## Ni3CuAuAg3Sn4 (P2/m)
DFT-PBE results
remark: doubtful: the cell and its end members may not have kept one structure
energy of mixing from Ni3Au2Ag3Sn4 and Ni3Cu2Ag3Sn4 in the P2/m structure: 11.04 meV/atom